1. Ga1 In1 P2 (space group R-3m, #166): r2SCAN ρ_calc 5.468 g/cm3, mean nearest-neighbour (NN) spacing 2.618 Å, lattice parameter a 3.751 Å, cell length c 18.43 Å, ⟨d_NN⟩ (P site, 6-fold coordination) 2.657 Å
2. Mo1 N2 V1 (space group Pmm2, #25): PBEsol ρ_calc 7.917 g/cm3, mean nearest-neighbour (NN) spacing 2.096 Å, lattice parameter a 2.722 Å, unit-cell parameter b 2.795 Å, cell length c 4.822 Å, ⟨d_NN⟩ (V site, 6-fold coordination) 2.089 Å
3. Ag2 As1 O4 Tl1 (space group I-42m, #121): PBE ρ_calc 6.979 g/cm3, mean nearest-neighbour (NN) spacing 2.046 Å, lattice parameter a 5.915 Å, cell length c 7.604 Å, ⟨d_NN⟩ (Tl site, 8-fold coordination) 3.040 Å
4. Sb10S3 (space group R-3m): PBE+D3(BJ) ρ_calc 6.215 g/cm3, mean nearest-neighbour (NN) spacing 2.852 Å, lattice parameter a 4.186 Å, cell length c 69.40 Å, mean first-shell distance ⟨R⟩ for the S site 2.816 Å
5. BCT-zinc(II) oxide: r2SCAN ρ_calc 5.439 g/cm3, mean nearest-neighbour (NN) spacing 1.943 Å, lattice parameter a 5.528 Å, cell length c 3.252 Å, ⟨d_NN⟩ (Zn site, 4-fold coordination) 1.977 Å; vs measured: ZnO (zincite, P63mc): density 5.6 g/cm³ (synthetic)
6. GaBAsSb (space group R3m): rev-vdW-DF2 ρ_calc 5.660 g/cm3, mean nearest-neighbour (NN) spacing 2.270 Å, lattice parameter a 3.319 Å, cell length c 25.57 Å, ⟨d_NN⟩ (As site, 3-fold coordination) 2.029 Å
7. WAsF (space group P-6m2): rev-vdW-DF2 ρ_calc 9.731 g/cm3, mean nearest-neighbour (NN) spacing 2.489 Å, lattice parameter a 2.876 Å, cell length c 13.23 Å, ⟨d_NN⟩ (As site, 9-fold coordination) 2.802 Å
8. Hg1 Mg1 Se2 (space group R3m, #160): PBE ρ_calc 5.523 g/cm3, mean nearest-neighbour (NN) spacing 2.630 Å, lattice parameter a 4.349 Å, cell length c 21.08 Å, ⟨d_NN⟩ (Hg site, 4-fold coordination) 2.697 Å